DFT results

interstitial O in amorphous In-Ga-Zn oxide (In:Ga:Zn = 10:1:1), at a site where it rests at charge 0 as a peroxide ion, with O bonded to Zn at 2.10 Å, In at 2.28 Å, and O bonded to In at 2.18 Å, In at 2.19 Å, In at 2.37 Å, Fermi level at the conduction band minimum, against ½O2 by HISS (remark: a learned potential made the glass; not checked against measurements, and a related check on crystals missed; a single hole may be bound too weakly; one site in one model; includes a lasting rearrangement of the glass) → formation energy (charge -1) 0.58 eV
MoO(OH)Cl adsorbed on the Mo/N-terminated (001) surface of β-Mo₂N by optB88-vdW//rev-vdW-DF2 (remark: the same calculation in rev-vdW-DF2 missed its lab check) → formation energy (against Mo(s), HCl(g), H2O(g) and H2(g)) -3.94 eV
CH₂CN surface species on a CoSi₂(111) slab with silicon termination by optB88-vdW//rev-vdW-DF2 (remark: the same calculation in rev-vdW-DF2 missed its lab check) → formation energy (against CH4(g), NH3(g) and H2(g)) 3.03 eV
interstitial H in amorphous In-Ga-Zn oxide (In:Ga:Zn = 4:2:3), mean over sites, Fermi level at the conduction band minimum, against ½H2 by HSE06 (relaxed in HSE06) (remark: a learned potential made the glass; not checked against measurements) → formation energy (charge +1) -0.78 eV, formation energy (charge -1, counting only the hydride at -1) 1.18 eV
N(CH₃)₂ adsorbate on Ni-terminated δ-Ni₂Si(100) (lattice axes b < a < c) by optB88-vdW//rev-vdW-DF2 (remark: the same calculation in rev-vdW-DF2 missed its lab check) → formation energy (against CH4(g), NH3(g) and H2(g)) 0.89 eV
CH₃NH on the Si-terminated PtSi(011) surface (axes b < a < c) by RPBE//rev-vdW-DF2 (remark: the same calculation in rev-vdW-DF2 missed its lab check) → formation energy (against CH4(g), NH3(g) and H2(g)) 0.29 eV
[Al(N(CH₃)₂)3Cl] adsorbed on the RhAl(110) slab with both Al and Rh in its terminating layer by r²SCAN+rVV10//rev-vdW-DF2 (remark: the same calculation in rev-vdW-DF2 missed its lab check) → formation energy (against Al(s), CH4(g), NH3(g), HCl(g) and H2(g)) 1.52 eV
N vacancy near the interface of Si₃N₄ on the polar faces of Al₀.₂₅Ga₀.₇₅N, 3.4 Å into the amorphous Si3N4 from interface 1, the metal face, (0001), of Al0.25Ga0.75N against Si3N4, at a site bonded to 3 Si, Fermi level at the VBM of Al0.25Ga0.75N, against N2 molecules by HISS (remark: one site in one model; includes a wider rearrangement of the stack; not checked against measurements) → formation energy (charge 0) 5.76 eV, formation energy (charge -1) 9.31 eV
an interstitial O2 molecule in amorphous In-Ga-Zn oxide (In:Ga:Zn = 3:1:1), at a site beside a void where it rests at charge 0 as a triplet O2 molecule, with O bonded to no metal, and O bonded to In at 2.61 Å, Fermi level at the conduction band minimum, against O2 gas by HSE06 (relaxed in HSE06) (remark: a learned potential made the glass; not checked against measurements, and a related check on crystals missed; without dispersion; one site in one model) → formation energy (charge 0) 1.25 eV, formation energy (charge -1) 0.84 eV, formation energy (charge -2) 0.95 eV
atomic O adsorbed on Ni/Si-terminated NiSi(111) precovered with 10.4 O per nm², supercell area of 1.16 nm² by rev-vdW-DF2 (remark: this method missed its lab check on clean surfaces; the surface itself rearranges; the layer rearranges into a lower form than its reference; the layer has a lower arrangement that the search missed; the search may have missed a lower arrangement of the layer; may include a further rebuilding of the surface) → formation energy (against H2O(g) and H2(g)) -1.56 eV, change in adsorption energy from the clean surface (positive if weaker) -0.27 eV
V_O near the a-HfO₂/a-InGaZnO₄ interface, 4.0 Å into the a-InGaZnO₄ layer from interface 1, bonded to 3 Ga, EF at EV(a-InGaZnO₄), reference: O₂ molecules by HISS (remark: one site in one model; includes a wider rearrangement of the stack; not converged with the cell's size; a lower structure may be missing; not checked against measurements) → formation energy (charge +2) -2.96 eV
Al(N(CH₃)₂)3I on Al-terminated γ-TiAl(110) by r²SCAN+rVV10//rev-vdW-DF2 (remark: the same calculation in rev-vdW-DF2 missed its lab check; the slab's lower magnetic state isn't used) → formation energy (against Al(s), CH4(g), NH3(g), HI(g) and H2(g)) 1.46 eV
Rh(CH₂CHCCH₂) adsorbate on Rh(211) by rev-vdW-DF2 (remark: this method missed its lab check) → formation energy (against Rh(s), CH4(g) and H2(g)) 3.09 eV
interstitial N₂ molecule in 3:1:2 amorphous In-Ga-Zn oxide (ratio In:Ga:Zn), at a site next to a void, relaxing in charge state 0 to molecular N₂ with one N not bonded to any metal and the other bonded to In at 2.47 Å, Fermi level at the CBM, relative to N₂ gas by r²SCAN (remark: a learned potential made the glass; not checked against measurements; without dispersion; one site in one model) → formation energy (charge 0) 1.92 eV
Ti(CH2)Cl3 adsorbed on Si-terminated C54-TiSi2(111) by r²SCAN+rVV10//rev-vdW-DF2 (remark: the same calculation in rev-vdW-DF2 missed its lab check) → formation energy (against Ti(s), CH4(g), HCl(g) and H2(g)) -3.85 eV
SiBr₂I surface species on a TaSi₂(101̄2) slab with silicon termination by r²SCAN+rVV10//rev-vdW-DF2 (remark: the same calculation in rev-vdW-DF2 missed its lab check; some starts fell apart, so it may be short-lived) → formation energy (against HBr(g), SiH4(g), HI(g) and H2(g)) -3.55 eV
interstitial chlorine in amorphous indium gallium zinc oxide (In:Ga:Zn = 1:2:1), where at net charge -1 it sits as a chloride ion forming a 2.32 Å Cl–Ga bond plus 2.70 Å and 2.79 Å Cl–Zn bonds, electron chemical potential at the CBM, referred to (1/2)Cl₂ by DD-PBE0 (remark: a learned potential made the glass; not checked against measurements; one site in one model) → formation energy (charge -1) -1.10 eV
SiH₂N(CH₃)₂ adsorbate on Mo(111) by RPBE//rev-vdW-DF2 (remark: the same calculation in rev-vdW-DF2 missed its lab check) → formation energy (against CH4(g), NH3(g), SiH4(g) and H2(g)) -0.09 eV
self-trapped-hole peroxide center with net charge +2 in amorphous In-Zn mixed oxide ([In]:[Zn] = 1:1), on atoms within a few Å of an O site at the top of the valence band, originally bonded to Zn at 1.95 Å, Zn at 1.97 Å, Zn at 2.16 Å, In at 2.17 Å, Fermi level at the conduction band minimum, against the perfect film by HSE (remark: a learned potential made the glass; not checked against measurements, and a related check on crystals missed; one site in one model) → formation energy (charge +2) 1.82 eV
SiCl₃ surface species on a Mo₃Si(110) slab with silicon termination by RPBE//rev-vdW-DF2 (remark: the same calculation in rev-vdW-DF2 missed its lab check) → formation energy (against HCl(g), SiH4(g) and H2(g)) -2.56 eV
SiCH₃ on Si-terminated h-MoSi₂(101̄1) by r²SCAN+rVV10//rev-vdW-DF2 (remark: the same calculation in rev-vdW-DF2 missed its lab check) → formation energy (against CH4(g), SiH4(g) and H2(g)) -0.76 eV
interstitial chlorine in amorphous indium gallium zinc oxide (In:Ga:Zn = 4:1:1), at a site where it rests at charge -1 as a chloride ion, with Cl bonded to Zn at 2.43 Å, In at 2.49 Å, In at 2.70 Å, In at 2.97 Å, Fermi level at the conduction band minimum, against ½Cl2 by r²SCAN (remark: a learned potential made the glass; not checked against measurements; one site in one model) → formation energy (charge -1) -0.24 eV
Al/Co-terminated CoAl(110) with adsorbed CCCHCC by rev-vdW-DF2 (remark: this method missed its lab check) → formation energy (against CH4(g) and H2(g)) 6.93 eV
interstitial oxygen in amorphous indium gallium oxide (In:Ga = 1:5), at a site where it rests at charge 0 as a peroxide ion, with O bonded to Ga at 1.97 Å, Ga at 2.01 Å, and O bonded to Ga at 1.95 Å, In at 2.23 Å, Fermi level at the conduction band minimum, against ½O2 by HISS (remark: a learned potential made the glass; not checked against measurements, and a related check on crystals missed; one site in one model) → formation energy (charge 0) 0.82 eV, formation energy (charge -2) -2.12 eV
interstitial oxygen in amorphous indium gallium oxide (In:Ga = 1:2), Fermi energy at the conduction band edge, ½O₂ reference, site relaxing to an O–O peroxide dimer in the 0 charge state, with Ga at 1.93 Å and In at 2.58 Å on one end, two In at 2.09 and 2.22 Å on the other by HISS (remark: a learned potential made the glass; not checked against measurements, and a related check on crystals missed; a single hole may be bound too weakly; one site in one model) → formation energy (charge -1) -0.11 eV
CH₃CH₂CH₂ surface species on an Al₃Ta(110) slab with aluminum termination by RPBE//rev-vdW-DF2 (remark: the same calculation in rev-vdW-DF2 missed its lab check) → formation energy (against CH4(g) and H2(g)) 2.35 eV
adsorbed Al(CH₃CH(CH₂)CH₃)F on NiAl(110) with mixed Al/Ni termination by rev-vdW-DF2 (remark: this method missed its lab check) → formation energy (against Al(s), CH4(g), HF(g) and H2(g)) -0.29 eV
CCHCHCHCH(C)O adsorbate on Ru(101̄5) by rev-vdW-DF2 (remark: this method missed its lab check) → formation energy (against CH4(g), H2O(g) and H2(g)) 4.85 eV
CHCHC adsorbed on Si-terminated tetragonal WSi2(112) by r²SCAN+rVV10//rev-vdW-DF2 (remark: the same calculation in rev-vdW-DF2 missed its lab check) → formation energy (against CH4(g) and H2(g)) 3.47 eV
interstitial oxygen in amorphous indium zinc oxide (In:Zn = 1:3), at a site where it rests at charge 0 as a peroxide ion, with O bonded to Zn at 1.98 Å, In at 2.18 Å, and O bonded to Zn at 1.94 Å, Zn at 2.08 Å, In at 2.27 Å, Fermi level at the conduction band minimum, against ½O2 by HSE (remark: a learned potential made the glass; not checked against measurements, and a related check on crystals missed; a single hole may be bound too weakly; one site in one model) → formation energy (charge -1) 0.61 eV
vacant N site near the interface of SiO₂ on Si₃N₄, layer: amorphous SiO₂, distance from interface 1: 1.1 Å, bonded atoms: 3 Si, Fermi level: VBM of a-Si₃N₄, reference: N₂ molecules by r²SCAN (remark: one site in one model; probably a metastable form; not checked against measurements) → formation energy (charge 0) 4.21 eV
substitutional Cl at the O site in low-density amorphous InGaZnO₄ (ρ = 4.75 g/cm³), mean over sites, Fermi level at the conduction band minimum, against ½Cl₂ and ½O₂ by r²SCAN (remark: a learned potential made the glass; not checked against measurements) → formation energy (charge +1) 1.35 eV